Relaxed structures from a DFT study of Si on Y's site next to Zr on Y's site in Y2O3 (Ia-3)

They can include metastable forms, forms that only their symmetry keeps from distorting, and reference structures, such as a clean host or a free molecule. Many lattices were held, and may come from another functional. Learned potentials proposed many of the starting structures, and made any amorphous part.

A supercell with the defect (48 O, 1 Si, 30 Y and 1 Zr atoms, charge -2), relaxed in r2SCAN:
80
Lattice="0 10.6089 0 0 0 -10.6089 -10.6089 0 0" pbc="T T T"
Y -2.608 2.316 -10.568
Y -5.303 5.363 -10.59
Zr -0.04 10.585 -10.582
O -9.101 6.727 -9.589
O -1.502 9.263 -9.6
O -3.787 3.96 -9.549
O -6.785 1.41 -9.433
O -6.417 9.134 -9.3
O -1.083 1.396 -9.202
O -9.586 3.88 -9.205
O -4.22 6.841 -9.233
O -3.96 1.084 -9.12
O -6.665 4.265 -9.131
O -1.367 6.358 -9.143
O -9.315 9.637 -9.13
Y -5.299 2.667 -8.26
Y -0.013 7.95 -8.304
Y -7.628 0.01 -7.955
Y -8.314 5.296 -7.984
Y -2.36 10.598 -7.959
Y -2.969 5.319 -7.945
Y -5.34 7.961 -7.655
Y -10.594 2.63 -7.642
O -9.239 1.032 -6.839
O -1.359 4.255 -6.786
O -6.671 6.329 -6.827
O -3.969 9.539 -6.812
O -4.233 3.816 -6.665
O -9.591 6.749 -6.712
O -1.114 9.091 -6.729
O -6.348 1.491 -6.632
O -1.564 1.376 -6.401
O -9.081 3.915 -6.367
O -3.828 6.674 -6.357
O -6.805 9.212 -6.381
Y -0.006 0.014 -5.29
Y -8.032 2.278 -5.265
Y -2.635 2.983 -5.266
Y -10.588 5.254 -5.257
Y -5.308 5.275 -5.293
Y -7.992 7.6 -5.32
Y -2.653 8.279 -5.314
Y -5.306 10.583 -5.325
O -9.331 9.061 -4.537
O -3.822 1.359 -4.253
O -1.485 6.681 -4.271
O -9.859 1.768 -4.204
O -6.814 3.878 -4.237
O -1.081 3.827 -3.866
O -6.337 6.782 -3.938
O -4.27 9.101 -3.937
O -6.666 0.911 -3.792
O -3.944 4.264 -3.795
O -9.221 6.326 -3.781
O -1.428 9.571 -3.827
Y -10.585 8.039 -3.021
Y -5.34 2.604 -2.903
Y -2.994 10.592 -2.652
Y -7.586 5.306 -2.649
Y -2.291 5.277 -2.644
Si -7.502 0.58 -2.272
Y -10.496 2.493 -2.262
Y -5.332 7.978 -2.326
O -6.79 9.658 -1.65
O -9.169 4.193 -1.524
O -3.942 6.385 -1.503
O -1.322 0.872 -1.417
O -4.085 1.548 -1.381
O -6.253 3.96 -1.378
O -1.066 6.752 -1.403
O -9.89 9.063 -1.145
O -3.878 9.253 -1.065
O -1.437 3.87 -1.035
O -6.827 6.771 -1.048
O -9.54 1.547 -0.319
Y -5.402 0.162 -0.104
Y -7.86 2.921 -0.057
Y -8.049 8.379 -0.066
Y -10.57 5.282 -0.039
Y -2.642 7.636 -0.046

A supercell with the defect (48 O, 1 Si, 30 Y and 1 Zr atoms, charge -2), relaxed in HSE06:
80
Lattice="0 10.6089 0 0 0 -10.6089 -10.6089 0 0" pbc="T T T"
Y -2.606 2.311 -10.567
Y -5.307 5.36 -10.592
Zr -0.036 10.585 -10.587
O -3.789 3.958 -9.55
O -9.106 6.726 -9.589
O -1.496 9.262 -9.6
O -6.779 1.408 -9.434
O -6.419 9.139 -9.292
O -1.08 1.389 -9.203
O -9.591 3.886 -9.2
O -4.227 6.839 -9.234
O -3.954 1.086 -9.12
O -6.668 4.259 -9.134
O -1.372 6.36 -9.144
O -9.311 9.633 -9.132
Y -5.299 2.666 -8.265
Y -0.015 7.95 -8.31
Y -7.624 0.013 -7.954
Y -8.318 5.295 -7.985
Y -2.351 10.598 -7.958
Y -2.978 5.319 -7.947
Y -10.596 2.631 -7.637
Y -5.34 7.963 -7.649
O -9.237 1.038 -6.838
O -1.367 4.255 -6.786
O -6.674 6.333 -6.828
O -3.966 9.541 -6.81
O -4.238 3.82 -6.668
O -9.587 6.744 -6.717
O -1.114 9.093 -6.732
O -6.348 1.488 -6.635
O -1.562 1.377 -6.4
O -9.088 3.916 -6.366
O -3.831 6.676 -6.358
O -6.802 9.215 -6.378
Y -0.001 0.015 -5.286
Y -8.034 2.283 -5.267
Y -2.64 2.987 -5.268
Y -10.594 5.259 -5.262
Y -5.31 5.277 -5.293
Y -7.997 7.598 -5.322
Y -2.651 8.283 -5.316
Y -5.304 10.585 -5.324
O -9.347 9.047 -4.544
O -3.821 1.36 -4.251
O -1.485 6.684 -4.268
O -9.848 1.765 -4.199
O -6.814 3.881 -4.236
O -1.086 3.835 -3.875
O -6.343 6.782 -3.938
O -4.265 9.101 -3.938
O -6.65 0.922 -3.787
O -3.942 4.266 -3.801
O -9.223 6.326 -3.785
O -1.428 9.571 -3.83
Y -10.588 8.038 -3.024
Y -5.342 2.604 -2.897
Y -7.589 5.307 -2.651
Y -2.997 10.59 -2.652
Y -2.287 5.275 -2.647
Si -7.49 0.574 -2.269
Y -10.496 2.495 -2.261
Y -5.328 7.974 -2.324
O -6.771 9.656 -1.636
O -9.171 4.191 -1.522
O -3.942 6.382 -1.498
O -1.321 0.864 -1.413
O -4.078 1.548 -1.38
O -6.264 3.965 -1.378
O -1.07 6.744 -1.4
O -6.825 6.775 -1.051
O -9.888 9.06 -1.14
O -3.878 9.25 -1.07
O -1.437 3.865 -1.038
O -9.542 1.545 -0.33
Y -5.398 0.164 -0.105
Y -7.86 2.916 -0.059
Y -8.048 8.379 -0.06
Y -10.574 5.279 -0.037
Y -2.644 7.63 -0.045

A supercell with the defect (48 O, 1 Si, 30 Y and 1 Zr atoms, charge -2), relaxed in PBEsol:
80
Lattice="0 10.6089 0 0 0 -10.6089 -10.6089 0 0" pbc="T T T"
Y -2.612 2.307 -10.569
Y -5.306 5.357 -10.59
Zr -0.036 10.584 -10.592
O -9.112 6.726 -9.588
O -1.493 9.262 -9.598
O -3.795 3.956 -9.547
O -6.777 1.406 -9.435
O -6.425 9.137 -9.287
O -1.076 1.395 -9.208
O -9.59 3.879 -9.203
O -4.224 6.832 -9.23
O -3.951 1.09 -9.121
O -6.671 4.258 -9.134
O -1.371 6.362 -9.142
O -9.313 9.638 -9.137
Y -5.298 2.666 -8.267
Y -0.015 7.955 -8.311
Y -7.622 0.012 -7.951
Y -8.322 5.296 -7.986
Y -2.348 10.601 -7.96
Y -2.981 5.32 -7.946
Y -10.6 2.634 -7.633
Y -5.339 7.962 -7.645
O -9.237 1.041 -6.829
O -1.368 4.256 -6.782
O -6.675 6.331 -6.823
O -3.964 9.541 -6.806
O -4.237 3.824 -6.667
O -9.588 6.745 -6.718
O -1.115 9.102 -6.73
O -6.349 1.485 -6.637
O -1.556 1.382 -6.402
O -9.095 3.917 -6.369
O -3.834 6.679 -6.358
O -6.797 9.212 -6.378
Y -0.002 0.02 -5.282
Y -8.029 2.287 -5.271
Y -2.643 2.991 -5.27
Y -10.595 5.262 -5.264
Y -5.308 5.281 -5.291
Y -7.996 7.592 -5.323
Y -2.652 8.29 -5.316
Y -5.304 10.586 -5.325
O -9.35 9.047 -4.553
O -1.479 6.687 -4.266
O -3.825 1.363 -4.249
O -9.824 1.755 -4.173
O -6.808 3.884 -4.234
O -1.085 3.833 -3.877
O -6.343 6.78 -3.934
O -4.264 9.106 -3.936
O -6.662 0.928 -3.797
O -3.942 4.266 -3.802
O -9.221 6.325 -3.791
O -1.427 9.572 -3.831
Y -10.588 8.036 -3.03
Y -5.344 2.603 -2.907
Y -3.001 10.589 -2.652
Y -7.585 5.306 -2.648
Y -2.286 5.28 -2.647
Si -7.518 0.553 -2.274
Y -10.511 2.509 -2.253
Y -5.321 7.97 -2.319
O -6.756 9.638 -1.628
O -9.174 4.193 -1.515
O -3.938 6.379 -1.491
O -1.329 0.878 -1.414
O -4.094 1.536 -1.378
O -6.266 3.956 -1.378
O -1.071 6.747 -1.4
O -9.881 9.062 -1.15
O -3.869 9.244 -1.07
O -1.44 3.869 -1.04
O -6.818 6.765 -1.046
O -9.529 1.542 -0.363
Y -5.397 0.156 -0.098
Y -7.859 2.925 -0.056
Y -8.045 8.377 -0.059
Y -10.577 5.282 -0.034
Y -2.643 7.628 -0.042

A supercell with the defect (48 O, 1 Si, 30 Y and 1 Zr atoms, charge -2), relaxed in RPBE:
80
Lattice="0 10.6089 0 0 0 -10.6089 -10.6089 0 0" pbc="T T T"
Y -2.611 2.317 -10.57
Y -5.302 5.364 -10.589
Zr -0.041 10.579 -10.586
O -3.781 3.962 -9.555
O -9.096 6.72 -9.595
O -1.512 9.262 -9.601
O -6.788 1.408 -9.435
O -6.413 9.128 -9.305
O -1.086 1.408 -9.204
O -9.592 3.872 -9.207
O -4.223 6.848 -9.237
O -3.965 1.076 -9.117
O -6.663 4.268 -9.126
O -1.365 6.349 -9.138
O -9.318 9.63 -9.118
Y -5.296 2.666 -8.26
Y -0.016 7.946 -8.303
Y -7.629 0.009 -7.957
Y -8.314 5.296 -7.986
Y -2.362 10.6 -7.958
Y -2.968 5.318 -7.944
Y -5.342 7.961 -7.658
Y -10.597 2.632 -7.644
O -9.242 1.03 -6.848
O -1.359 4.261 -6.789
O -6.669 6.325 -6.834
O -3.974 9.543 -6.818
O -4.237 3.809 -6.662
O -9.593 6.759 -6.705
O -1.109 9.085 -6.724
O -6.342 1.498 -6.632
O -1.572 1.372 -6.394
O -9.077 3.921 -6.364
O -3.822 6.672 -6.353
O -6.814 9.214 -6.38
Y -10.607 0.011 -5.287
Y -8.03 2.282 -5.272
Y -2.637 2.982 -5.263
Y -10.588 5.253 -5.254
Y -5.307 5.277 -5.293
Y -7.992 7.605 -5.316
Y -2.653 8.277 -5.313
Y -5.311 10.581 -5.326
O -9.301 9.085 -4.511
O -3.823 1.355 -4.259
O -1.488 6.678 -4.274
O -9.848 1.76 -4.2
O -6.822 3.885 -4.245
O -1.075 3.817 -3.866
O -6.334 6.793 -3.941
O -4.273 9.093 -3.939
O -6.684 0.91 -3.798
O -3.947 4.268 -3.788
O -9.223 6.326 -3.772
O -1.422 9.574 -3.823
Y -10.579 8.042 -3.021
Y -5.351 2.598 -2.907
Y -7.586 5.307 -2.65
Y -2.998 10.59 -2.655
Y -2.289 5.275 -2.644
Si -7.542 0.596 -2.266
Y -10.485 2.482 -2.264
Y -5.335 7.98 -2.323
O -6.807 9.657 -1.656
O -9.171 4.19 -1.533
O -3.944 6.382 -1.511
O -1.317 0.867 -1.432
O -4.094 1.553 -1.384
O -6.246 3.955 -1.379
O -1.059 6.761 -1.401
O -9.88 9.067 -1.157
O -3.876 9.256 -1.06
O -1.445 3.872 -1.031
O -6.832 6.765 -1.042
O -9.516 1.527 -0.314
Y -5.412 0.165 -0.112
Y -7.848 2.921 -0.064
Y -8.048 8.376 -0.064
Y -10.571 5.279 -0.041
Y -2.643 7.635 -0.049
